DFT results

DFT (r2SCAN) gives the (20-1) facet of La2O2(SO4) (lanthanum oxysulfate) in C2/c (outermost layer 2 O, subsurface O) a surface energy σ of 0.7 J/m2.

DFT (r2SCAN) gives the (100) Cu3 Ga8 Mo2 surface in I-43d (outermost layer a half layer of Cu, subsurface Mo2Cu) a surface energy σ of 1.6 J/m2.

DFT (r2SCAN) predicts that the (0001) In3 Ir1 Pt1 Ti3 surface in P-6 (outermost layer a half layer of Ti, subsurface IrPtIn3) has a surface energy σ of 1.6 J/m2.

r2SCAN+rVV10 predicts that the (110) rock-salt tin telluride surface in Fm-3m (outermost layer a half layer of SnTe, subsurface SnTe) has a surface energy σ of 0.4 J/m2.

DFT (r2SCAN) predicts that the (111) Cr3 Ga1 surface in Pm-3n (outermost layer a half layer of Cr, subsurface Ga) has a surface energy σ of 1.9 J/m2.

DFT (r2SCAN) gives the (210) B1 Mn1 W1 surface in Pnma (outermost layer B, subsurface W) a surface energy σ of 3.1 J/m2.

DFT (r2SCAN) gives the (100) Cu3 Y5 surface in P4/mmm (outermost layer a half layer of Y2Cu2, subsurface Y3Cu) a surface energy σ of 1.4 J/m2.

DFT (r2SCAN) gives the (001) surface of Fe2CuGe2 in Pmma (ending in half a plane of Cu over Fe) a surface energy σ of 1.7 J/m2.

DFT (r2SCAN) predicts that the (101) facet of MgS2O7 (magnesium pyrosulfate) in P-1 (outermost layer 2 O, subsurface SO2) has a surface energy σ of 0.3 J/m2.

DFT (r2SCAN) gives the (010) Ni1 Pd1 Si2 surface in Pmc2_1 (outermost layer Pd, subsurface Si) a surface energy σ of 1.9 J/m2.

DFT (r2SCAN) gives the (001) Ba2 O3 Sr1 surface in Immm (outermost layer a half layer of SrO, subsurface O) a surface energy σ of 0.8 J/m2.

r2SCAN+rVV10 predicts that the (11-1) surface of SrGeS3 in C2/m (ending in S over S and GeS) has a surface energy σ of 0.3 J/m2.

DFT (r2SCAN) predicts that the (001) Bi1 Ca1 F1 O2 surface in P2_1/m (outermost layer Bi, subsurface O) has a surface energy σ of 0.7 J/m2.

DFT (r2SCAN) gives the (0001) facet of Sc2C (discandium carbide) in P-3m1 (outermost layer Sc, subsurface C) a surface energy σ of 1.0 J/m2.

DFT (r2SCAN) gives the (001) Ba1 Gd2 O4 surface in Pnma (outermost layer O, subsurface O and Ba) a surface energy σ of 0.9 J/m2.

DFT (r2SCAN) predicts that the (001) Ge1 Mo1 Zr1 surface in Pnma (outermost layer Zr, subsurface Ge) has a surface energy σ of 2.3 J/m2.

DFT (r2SCAN) gives the (010) facet of BaUO4 (barium uranate) in Pbcm (outermost layer a half layer of O, subsurface Ba) a surface energy σ of 0.9 J/m2.

r2SCAN+rVV10 gives the (01-2) C16H20Cl2FeMnN6O2 surface in P-1 (outermost layer HN, subsurface a half layer of H, CH and C3H) a surface energy σ of 0.2 J/m2.

DFT (r2SCAN) gives the (001) Gd3 Zn11 surface in Immm (outermost layer Gd, subsurface 2 Zn) a surface energy σ of 1.3 J/m2.

DFT (r2SCAN) gives the (103) surface of Ru2Al3 in I4/mmm (ending in Al over Ru) a surface energy σ of 2.5 J/m2.

DFT (r2SCAN) predicts that the (001) ordered ZnSn0.5Si0.5As2 surface in I-42m (outermost layer a half layer of Zn, subsurface 2 As) has a surface energy σ of 0.6 J/m2.

r2SCAN+rVV10 predicts that the (001) Ag3 Cs1 Se2 surface in C2/m (outermost layer Cs, subsurface Se) has a surface energy σ of 0.4 J/m2.

DFT (r2SCAN) predicts that the (001) surface of Fe3Al2Si4 in Cmcm (ending in half a plane of FeSi2 over Fe) has a surface energy σ of 2.3 J/m2.

DFT (r2SCAN) gives the (100) Ca1 Ir1 Zn2 surface in Cmcm (outermost layer Ca1 Ir1 Zn2, subsurface Ca1 Ir1 Zn2) a surface energy σ of 1.2 J/m2.

DFT (r2SCAN) predicts that the (010) surface of PN2H in P212121 (ending in N over H) has a surface energy σ of 1.6 J/m2.

DFT (r2SCAN) gives the (110) facet of wakefieldite (yttrium orthovanadate) (outermost layer 2 O, subsurface YV) a surface energy σ of 0.9 J/m2.

DFT (r2SCAN) predicts that the (001) surface of CaP2O6 in P21/c (ending in O over PO2 and O) has a surface energy σ of 0.5 J/m2.

DFT (r2SCAN) predicts that the (10-11) Chevrel phase CdMo6S8 surface (outermost layer a half layer of Cd, subsurface S) has a surface energy σ of 0.5 J/m2.

r2SCAN+rVV10 gives the (10-10) Bi2 Ca1 Mg2 surface in P-3m1 (outermost layer a half layer of Ca, subsurface MgBi) a surface energy σ of 0.8 J/m2.

DFT (r2SCAN) predicts that the (110) Cu1 Mg4 O5 surface in I4/mmm (outermost layer Cu1 Mg4 O5, subsurface Cu1 Mg4 O5) has a surface energy σ of 0.9 J/m2.

DFT (r2SCAN) gives the (100) Ca3 O7 Ti2 surface in I4/mmm (outermost layer Ca3 O7 Ti2, subsurface Ca3 O7 Ti2) a surface energy σ of 1.1 J/m2.

r2SCAN+U predicts that the (001) Mg2 O4 V1 surface in I4_1/amd (outermost layer a half layer of Mg2O4, subsurface V and Mg2O4) has a surface energy σ of 1.1 J/m2.